Calculated properties

Calculations on Mo on Al's site in zinc-blende AlAs (F-43m) with HSE yield an emission width at 300 K (hole capture at charge 0) of 0.29 eV.

With r²SCAN, we obtain for an In atom (bonded to 5 O; to 6 O without the defect; 2.24 Å from the defect) at an O vacancy (charge +2; the missing O was bonded to 2 In and 1 Ga; nearest metals In at 2.2 Å, In at 2.2 Å, Ga at 2.9 Å, In at 3.1 Å and Ga at 3.2 Å) in amorphous indium gallium oxide with an atomic In:Ga ratio of 2:1 (remark: not checked against measurements; a learned potential made the glass; without the cell's charged background, about 0.2 eV higher per unit of positive charge; with the core hole its sign may differ) an initial-state In 1s binding-energy shift (relative to its element's mean in the defect-free film) of -0.04 eV and an initial-state In 1s binding-energy shift (relative to the same atom without the defect) of 0.53 eV.